HSE06 hybrid DFT gives an isolated sheet of VNICl3 a calculated widest gap near the Fermi level of 2.531 eV and a calculated gap between filled and empty levels of 2.531 eV. r²SCAN+D3(BJ) predicts that tantalum-site vanadium (4-fold site) in ordered Ta5Ge2.5Si0.5 (space group F222) (sublattice concentration 1/20) has a substitution energy of -0.19 eV. WC predicts that a neutral Pd-on-Sb antisite (4-fold site) in Ca2Pd4AgSb3 (space group P-4m2) (30-atom cell, from the pure elements) (remark: doubtful: it includes the strain energy of another functional's geometry) has a formation energy of 1.52 eV. PET-OMAD-S (machine-learned potential) gives a neutral Mg vacancy (next to 8 Mg) in Mg5Sc3 (space group I4/mmm) (32-atom cell, Mg-rich) a formation energy of 1.21 eV. In experiments on undoped GaCd2AgS4 (orthorhombic, Pmn21), the optical gap is 2.15 eV (300 K). HISS predicts that sulfur-site bismuth (Bi_S) (site 3 of 3) in wurtz-stannite GaCd2AgS4 (sublattice concentration 1/16) has a calculated widest gap near the Fermi level of 1.237 eV, a calculated gap between filled and empty levels of 1.237 eV and a net spin moment of the cell of 1 μB. r2SCAN meta-GGA gives CaPt2 (space group P63/mmc) a lattice constant a of 5.398 Å, a lattice constant c of 8.909 Å, a density of 12.71 g/cm³, a mean distance to the nearest neighbour of 2.841 Å and a shortest distance between two atoms of 2.664 Å. MVS predicts that neutral interstitial yttrium (Y_i) in Y2La9Ca (space group P4/mmm) (24-atom simulation cell) has a density of states within about 0.4 eV of the Fermi level of 1.201 states/eV per atom. HSEsol predicts that the CoTiSi4 (11-20) surface (space group R-3m) (9.0 Å slab) has a density of states within about 0.2 eV of the Fermi level of 0.359 states/eV per atom. DFT (PBEsol) predicts that In2CoZr6 (space group P-62m) has a density of states within about 0.4 eV of the Fermi level of 1.122 states/eV per atom, a shear modulus (Hill average) of 44.65 GPa, a Young's modulus (Hill average) of 117.8 GPa, an elastic constant C11 of 173.3 GPa, an elastic constant C12 of 85.42 GPa and an elastic constant C13 of 73.68 GPa. r²SCAN+D3(BJ) predicts that an isolated sheet of Te2SeO7 (space group Pmn2_1) (2 monolayers) has a calculated band gap of 3.63 eV. PET-OMat-S (machine-learned potential) gives a neutral gold vacancy (V_Au) (next to 3 Au, 3 Ge and 8 Sc) in Au3Sc4Ge (space group R-3m) (supercell size: 32 atoms, reference: pure elements) a formation energy of 1.65 eV. HSE06 hybrid DFT predicts that the Cu4Au5Ge (101) surface (space group P4/mmm) (9.2 Å slab) (remark: doubtful) has a density of states within about 0.2 eV of the Fermi level of 0.273 states/eV per atom. r2SCAN meta-GGA gives Hf substituting for Zr (next to 6 Au and 4 Pt) in Zr2PtAu3 (space group P4mm) (1 in 8) a substitution energy of 0.01 eV. LC-ωPBE predicts that rubidium-site europium (Eu_Rb) (next to 8 Rb and 6 Sb) in CuRb5Sb2 (space group R-3m) (sublattice concentration 1/20) has a net spin moment of the cell of 8 μB and a largest spin moment on one atom of 7.106 μB. HSE12s gives the InPtRhSc (100) surface (space group I-4m2) (8.5 Å slab) a calculated band gap of 0.00 eV. r²SCAN+D3(BJ)-ATM predicts that aluminum-site niobium (Nb_Al) in AlV3 (space group Pm-3n) (sublattice concentration 1/8) has a substitution energy of 0.62 eV. DFT (PBEsol) gives Cd substituting for Sb (4-fold site) in La2Pd4AuSb3 (space group C222) (1 in 9) a density of states within about 0.4 eV of the Fermi level of 0.527 states/eV per atom. WC gives the Cu2Ca3O5 (010) surface (space group Immm) (7.6 Å slab) (remark: doubtful: it includes the strain energy of another functional's geometry) a surface energy of 1.35 J/m². r²SCAN+D3(BJ) predicts that V3Te2Se4 (space group Cm) has a volume of 21.3 Å³ per atom. AM05 predicts that indium-site lead (Pb_In) (6-fold site) in In4SnMgS8 (space group R3m) (sublattice concentration 1/8) has a density of states within about 0.4 eV of the Fermi level of 0.158 states/eV per atom. r²SCAN+rVV10+SOC gives Nb4BaLi3O12 (space group Im-3) a density of states within about 0.4 eV of the Fermi level of 0.141 states/eV per atom. r2SCAN meta-GGA gives AlAg5 (space group C2/m) a volume of 16.9 Å³ per atom. r2SCAN meta-GGA gives a neutral zinc vacancy (V_Zn) in Zn3Co2Hf3 (space group P31m) (24-atom simulation cell) a mean outward shift of the defect site's first shell of neighbours of 0.028 Å and a largest shift of a host atom of 0.140 Å. rVV10 gives an isolated sheet of ZrCu2S3 (space group P2_1/m) (3 monolayers) a calculated smallest direct gap of 0.568 eV. r2SCAN meta-GGA gives the lead sesquioxide (001) surface (space group P2_1/c) (10.8 Å slab) an ionization energy of 5.86 eV. r²SCAN+rVV10 gives the Sn4Rh3 (100) surface (space group C2/m) (18.8 Å slab) a work function of 4.31 eV. r2SCAN meta-GGA gives a neutral platinum vacancy (V_Pt) (site 2 of 7) in PdPt7Ge2Si6 (space group Pm) (32-atom simulation cell) a density of states within about 0.4 eV of the Fermi level of 0.242 states/eV per atom. PBEsol+D3(BJ) gives TlKMg2Cs2Te4 (space group Cm) a calculated band gap of 1.65 eV. r2SCAN meta-GGA predicts that the NiInSb (110) surface (space group F-43m) (6.6 Å slab) has a work function of 4.61 eV. MACE-MPA-0 (machine-learned potential) gives PtCu3Ag3 (space group Cmcm) a shear modulus (Hill average) of 34.42 GPa, a Young's modulus (Hill average) of 93.53 GPa, a highest zone-centre vibration of the computed cell of 216.2 cm⁻¹, an energy of mixing from Ag3Cu4 and Ag3Pt4 in the I4/mmm structure of -58.57 meV/atom, a Poisson's ratio (Hill average) of 0.359 and a longitudinal speed of sound in a polycrystal of 3.752 km/s. r2SCAN meta-GGA predicts that a neutral Co-on-Mg antisite in MgCoNi2C (space group P4/mmm) (30-atom cell, from the pure elements) (remark: doubtful: it includes the strain energy of another functional's geometry) has a formation energy of 0.97 eV. PBEsol+D3 gives the AgAu2 (001) surface (space group I4/mmm) (6.1 Å slab) a calculated band gap of 0.00 eV.